DFT results

Crystal	Case	Method	Remark	Result
clean TiC (100) facet	reaction MoOCl4 → MoOCl3* + Cl*, 1.21 nm² of surface per supercell	rev-vdW-DF2//r2SCAN+rVV10	not checked against measurements	reaction energy (from the separated reactants to the adsorbed products) -3.67 eV
β-Si3N4(0001) with 6.0 OH and 6.0 NH per nm², carrying the product of O-H* + Mo(NtBu)2(NMe2)2 → O-Mo(NtBu)2(NMe2)* + HNMe2	reaction Mo(NtBu)2(NMe2)* + H2 → MoH(NtBu)(NHtBu)(NMe2)*, 1.50 nm² of surface per supercell	r2SCAN+rVV10	not checked against measurements; the precursor's own reaction is doubtful; the slab has a lower form	reaction energy (from the separated reactants to the adsorbed products) 0.02 eV
clean Pt(111)	reaction Hf(MeCp)2Me(OMe) → C14H19HfO* + H* (by C-H scission; Hf(MeCp)2Me(OMe) = methoxo(methyl)bis(methylcyclopentadienyl)hafnium), 1.07 nm² of surface per supercell	optB88-vdW//r2SCAN+rVV10	not checked against measurements; its electronic state is in doubt	reaction energy (from the separated reactants to the adsorbed products) -1.88 eV
Co native oxide surface model: wurtzite CoO(0001), 5.7 OH/nm², all bridging	reaction O-H* + HfCp2Me2 → O-Hf(C5H5)2Me* + CH4 (HfCp2Me2 = bis(cyclopentadienyl)dimethylhafnium), 1.40 nm² of surface per supercell	optB88-vdW//r2SCAN+rVV10	not checked against measurements; this method nearly closes the oxide's gap	reaction energy (from the separated reactants to the adsorbed products) -2.29 eV; reaction energy (from the separated reactants to the separated products) -2.01 eV; reaction energy (from the separated reactants to the separated products, with the surface annealed) -2.46 eV; desorption energy of the gaseous product 0.28 eV
O-precovered Mo(110) (θ = 0.5 ML, threefold hollows, 2×1 structure)	reaction Hf(NMe2)4 → C8H23HfN4* + H* (by C-H scission, on the surface's metal atoms; Hf(NMe2)4 = tetrakis(dimethylamido)hafnium) at a full inhibitor layer of (dimethylamino)trimethylsilane (bound by SiMe3(NMe2) → SiC3H9* + C2H6N*; 1.1 per nm²), 1.82 nm² of surface per supercell	optB88-vdW//r2SCAN+rVV10	not checked against measurements; no path to this product was searched; the inhibitors move aside, over an unknown barrier	reaction energy (from the separated reactants to the adsorbed products) -1.62 eV
amorphous HfO2 with 6.7 OH per nm²	reaction O-H* + HfCp(NMe2)3 → O-Hf(C5H5)(NMe2)2* + HNMe2 (HfCp(NMe2)3 = (cyclopentadienyl)tris(dimethylamido)hafnium) at a full inhibitor layer of 1,2,4-triazole (bound by triazole + OH* → C2H2N3* + H2O; 4.2 per nm²), 1.19 nm² cell	ωB97M-V//r2SCAN+rVV10	not checked against measurements; a surface atom is drawn up, over an unknown barrier; one patch of a glass that a learned potential made	reaction energy (from the separated reactants to the adsorbed products) -0.52 eV; reaction energy (from the separated reactants to the separated products) 0.08 eV
amorphous WO3 with 4.1 OH per nm² (a model of tungsten's native oxide), carrying the product of O-H* + Mo(cht)(CO)3 → O-Mo(CO)3(cht·H)*	reaction Mo(CO)3(cht·H)* + H2 → Mo(CO)2(cht·H)(H2)* + CO, 1.46 nm² of surface per supercell	ωB97M-V//r2SCAN+rVV10	not checked against measurements; one patch of a glass that a learned potential made; the precursor's own reaction is doubtful	reaction energy (from the separated reactants to the separated products) 0.56 eV
amorphous Al2O3 with 7.2 OH per 100 Å² of surface	reaction O-H* + MoCl5 → O-MoCl4* + HCl at a full inhibitor layer of FC6H4NH2 (bound by FC6H4NH2 + OH* → C6H5NF* + H2O; 3.6 per nm²), less one molecule per cell,, 1.11 nm² of surface per supercell	r2SCAN+rVV10	not checked against measurements; one patch of a glass that a learned potential made; other bonds change too; the slab has a lower form	reaction energy (from the separated reactants to the adsorbed products) -0.78 eV; reaction energy (from the separated reactants to the separated products) -0.80 eV
amorphous TiO2, 4.1 OH per nm², after the RuCp2 reaction O-H* + RuCp2 → O-Ru(C5H5)* + CpH	reaction Ru(C5H5)* + H2 → RuH(C5H5)* + H* (with that H on an atom that held the fragment), 1.46 nm² of surface per supercell	HSE06-D3(BJ)//r2SCAN+rVV10	not checked against measurements; one patch of a glass that a learned potential made; the path runs on past a lower product	reaction energy (from the separated reactants to the adsorbed products) 0.20 eV
(2×1)-reconstructed Si(100) with each dimer capped by one NH2 and one H (NH2 groups all on the same side of the row)	reaction [C4H9S]* + Hf(NMe2)4 → NMe2* + [C4H9S]Hf(NMe2)3 (Hf(NMe2)4 = tetrakis(dimethylamido)hafnium) at a full inhibitor layer of butanethiol (bound by BuSH + NH2* → C4H9S* + NH3; 3.4 per nm²), less one molecule per cell,, 1.18 nm² of surface per supercell	HSE06-D3(BJ)//r2SCAN+rVV10	not checked against measurements	reaction energy (from the separated reactants to the adsorbed products) -0.87 eV
amorphous SiO2 with 4.1 OH per 100 Å² of surface	reaction C6H6O3P* + H* → PhPO3H2 at a full inhibitor layer of phenylphosphonic acid (bound by PhPO3H2 + OH* → PC6H6O3* + H2O; 3.4 per nm²), 1.45 nm² of surface per supercell	rev-vdW-DF2//r2SCAN+rVV10	r2SCAN+rVV10 missed its lab check on layers' densities and losses; one patch of a glass that a learned potential made; the slab has a lower form	reaction energy (to the adsorbed products) 2.01 eV; reaction energy (to the separated products) 3.27 eV; desorption energy of the gaseous product 1.26 eV
clean TiN (100) facet	reaction MoCl5 → MoCl4* + Cl* at a full inhibitor layer of phenol (bound by phenol → C6H5O* + ½ H2; 5.6 per nm²), less one molecule per cell,, 1.78 nm² of surface per supercell	optB88-vdW//r2SCAN+rVV10	not checked against measurements	reaction energy (from the separated reactants to the adsorbed products) -2.82 eV
clean W(110)	reaction HfI4 → HfI3* + I* at a full inhibitor layer of aniline (bound by aniline → C6H6N* + ½ H2; 2.7 per nm²), 1.48 nm² of surface per supercell	optB88-vdW//r2SCAN+rVV10	not checked against measurements	reaction energy (from the separated reactants to the adsorbed products) -1.36 eV
bare TaN(100), cubic phase, distorted	reaction Mo(cht)(CO)3 → MoC10H8O3* (in which its C bonds to the surface's N; Mo(cht)(CO)3 = tricarbonyl(cycloheptatriene)molybdenum), 1.54 nm² of surface per supercell	rev-vdW-DF2//r2SCAN+rVV10	not checked against measurements; a structure isn't fully relaxed; its electronic state is in doubt; the ideal slab's distortion is peculiar to this cell	reaction energy (from the separated reactants to the adsorbed products, with the surface annealed) -2.97 eV
clean Ru(0001)	reaction Ru(tmm)(CO)3 → Ru(tmm)(CO)3* (between the inhibitors; Ru(tmm)(CO)3 = tricarbonyl(trimethylenemethane)ruthenium) at a full inhibitor layer of butylamine (bound by BuNH2 → C4H10N* + ½ H2; 2.5 per nm²), 1.57 nm² of surface per supercell	rev-vdW-DF2//r2SCAN+rVV10	not checked against measurements; the inhibitors move aside, over an unknown barrier	reaction energy (from the separated reactants to the adsorbed products) -2.47 eV
hydroxylated wurtzite ZnO(0001) (5.6 bridging OH/nm²)	reaction O-H* + MoCl5 → O-MoCl4* + HCl, 1.08 nm² of surface per supercell	optB88-vdW//r2SCAN+rVV10	not checked against measurements; the polar slab has an unscreened field	reaction energy (from the separated reactants to the adsorbed products) -3.02 eV; reaction energy (from the separated reactants to the separated products) -2.68 eV; desorption energy of the gaseous product 0.34 eV
amorphous MoO3 with 4.1 OH per nm² (a model of molybdenum's native oxide), carrying the product of Ru(PhEt)(Et-chd) → Ru(PhEt)* + Et-chd	reaction Ru(PhEt)* + H2 → Ru(H2)* + PhEt, 1.46 nm² cell	optB88-vdW//r2SCAN+rVV10	not checked against measurements; a structure isn't fully relaxed; its electronic state is in doubt; one patch of a glass that a learned potential made; the precursor's own reaction is doubtful	reaction energy (from the separated reactants to the separated products) 1.35 eV
bare NiSi(010) surface, indexed in Pnma with b as the shortest axis	reaction [C4H9S]* + MoCl5 → Cl* + [C4H9S]MoCl4 at a full inhibitor layer of butanethiol (bound by BuSH → C4H9S* + H*; 4.4 per nm²), 1.13 nm² of surface per supercell	optB88-vdW//r2SCAN+rVV10	not checked against measurements; other bonds change too; the slab has a lower form	reaction energy (from the separated reactants to the adsorbed products) -1.25 eV; reaction energy (from the separated reactants to the separated products) 0.37 eV
clean Cu(111)	reaction AlHMe2 → AlHMe* + Me* (AlHMe2 = hydridodimethylaluminium) at a full inhibitor layer of butanethiol (bound by BuSH → C4H9S* + ½ H2; 6.1 per nm²), 1.48 nm² of surface per supercell	rev-vdW-DF2//r2SCAN+rVV10	not checked against measurements; the inhibitors move aside, over an unknown barrier	reaction energy (from the separated reactants to the adsorbed products) 0.83 eV
(0001)-oriented 4H-SiC whose topmost Si atoms each carry one chemisorbed H	reaction Ru(dmbd)(CO)3 → Ru(dmbd)(CO)2* + CO (Ru(dmbd)(CO)3 = tricarbonyl(2,3-dimethylbutadiene)ruthenium), 0.98 nm² of surface per supercell	HSE06-D3(BJ)//r2SCAN+rVV10	not checked against measurements; on the hexagonally stacked one of this polytype's two terraces	reaction energy (from the separated reactants to the adsorbed products) 0.81 eV; reaction energy (from the separated reactants to the separated products) 0.96 eV; desorption energy of the gaseous product 0.15 eV
hydroxylated (0001) face of hexagonal La2O3 at an areal OH density of 10.0 nm⁻²	reaction O-H* + HfCl4 → O-HfCl3* + HCl at a full inhibitor layer of butanethiol (bound by BuSH + OH* → C4H9S* + H2O; 5.8 per nm²), 1.20 nm² of surface per supercell	r2SCAN+rVV10	not checked against measurements; other bonds change too; the slab has a lower form; the surface has many forms, and lower ones may exist	reaction energy (from the separated reactants to the separated products) 1.06 eV